Simulation summary

Ag1 Cl3 Na2 (C2/m), Zn_Ag, 1 in 5 by HSE -> computed widest gap near the Fermi level 2.312 eV, computed gap between filled and empty levels 0.950 eV, net spin moment of the cell 1 μB, largest spin moment on one atom 0.410 μB